Calculations on 2H-AgGaO<sub>2</sub> with r2SCAN yield a conduction-band effective mass of 0.35 m_e.